* tetragonal Cs₂FeBrF₆ (I4/mmm), -2.4% uniaxial strain along [110]: r2SCAN meta-GGA largest spin moment on one atom 4.216 μB, energy relative to the unstrained cell 2.209 meV/atom, uniaxial stress, positive in tension -1.237 GPa
* monoclinic In₂GaAs₃ (indium gallium arsenide) (C2/m): TASK density of states within about 0.4 eV of the Fermi level 0.260 states/eV per atom
* orthorhombic intermetallic NbW₂Pt₂Al₄ (C222), at 4 GPa: r2SCAN+SOC density of states within about 0.2 eV of the Fermi level 0.653 states/eV per atom
* rhombohedral RbPrTe₂ (rubidium praseodymium telluride) (R3̄m): PBEsol+U+SOC largest spin moment on one atom 1.860 μB, largest orbital moment on one atom, in size 2.364 μB